Calculated properties

Formula, Symmetry, Case, Theory, Remark, ρ(300 K) [μΩ-cm], measured
CaNiGeSi2, I4mm, -, PBEsol, -, 20.6, -
GeSiTi4, I422, -, PBEsol, -, 27.6, -
Ga6NbTi, P4/mmm, on the lattice of TiNbAl6, PBEsol, -, 21.5, -
Al3Ca3Ge2Pd, P-62m, -, PBEsol, -, 31.1, -
CaAg5In, I-4m2, -, PBEsol, -, 14.0, -
Mo2GaC, P-6m2, -, PBEsol, -, 25.2, -
LaSnZn, P4/nmm, -, r2SCAN, -, 48.9, -
GaLu2, I4/mmm, on the lattice of Y2Ga, PBEsol, -, 44.4, -
AlO2Pd, R-3m, -, r2SCAN, -, 4.0, -
Ge2Ir, Fm-3m, on the lattice of IrSn2, PBEsol, doubtful, 114.0, -
NTi, -, +1.2% biaxial strain in the (111) plane, r2SCAN, -, 18.3, unstrained NTi (Fm-3m): resistivity = 21.7 μΩ cm (bulk)
L12 ZrRh3, Pm-3m, -, PBEsol, -, 11.5, -